Calculated properties

cubic MgO [Fm3̄m], substitutional nickel on the magnesium site, charge -1, spin 1/2, about D2h symmetry, nucleus: Ni with 6 O at 2.15 to 2.26 Å, part of the defect and with the most spin / HSE (remark: transition-metal guests' couplings missed their lab check; the orbital term is left out, and may be large) / ⁶¹Ni anisotropic hyperfine interaction constant b (A∥ = a + 2b) -93.6 MHz
hafnon (HfSiO₄), substitutional nickel on the hafnium site, charge -1, spin 3/2, about Cs symmetry, nucleus: Ni with 6 O at 1.99 to 2.13 Å, part of the defect and with the most spin / PBEsol on HSE06 geometries (remark: transition-metal guests' couplings missed their lab check; the orbital term is left out, and may be large) / ⁶¹Ni anisotropic hyperfine interaction constant b (A∥ = a + 2b) 13.7 MHz
rutile SnO₂, substitutional nickel on the tin site, charge -1, spin 3/2, about D2h symmetry, nucleus: Ni with 6 O at 2.00 to 2.03 Å, part of the defect and with the most spin / DD-PBE0 on HSE06 geometries (remark: transition-metal guests' couplings missed their lab check; the ground state is unsure; the orbital term is left out, and may be large) / ⁶¹Ni anisotropic hyperfine interaction constant b (A∥ = a + 2b) 16.3 MHz